Computed values

SrHOCl (P6_3mc) by optB88-vdW => formation energy from the elements -2.46 eV per atom
RuCu3Al6 (P3m1) by mBEEF (remark: doubtful: it includes the strain energy of another functional's geometry) => formation energy from the elements -0.41 eV per atom